* clean cobalt (0001) surface, reaction Ru(EtCp)2 → C14H17Ru* + H* (by C-H scission; Ru(EtCp)2 = bis(ethylcyclopentadienyl)ruthenium) at a full inhibitor layer of ethanol (bound by EtOH → C2H5O* + ½ H2; 5.4 per nm²), in-plane cell area 1.47 nm², pressure of the gas 10 Pa: transition-state theory on optB88-vdW//r2SCAN+rVV10 (remark: not checked against measurements; a product has no bond to the surface, and might desorb; an unconfirmed saddle; the inhibitors move aside, over an unknown barrier; with estimated vibrations) log10 of the reverse rate constant in s⁻¹ (250 °C) 6.1
* a-SiO_x with x = 1.5 (simulation cell: Si44O66), one H2O molecule, static geometry at the minimum-energy site of one simulation cell, centre 2.77 Å from the closest atom of the guest-free glass, closest contact H···O = 1.92 Å: r2SCAN+rVV10 (remark: the glass is a bond-switching model) Bader charge of the molecule 0.00 e, longest bond length in the molecule 0.971 Å, largest displacement of an atom of the glass 0.05 Å, strain energy of the glass 0.04 eV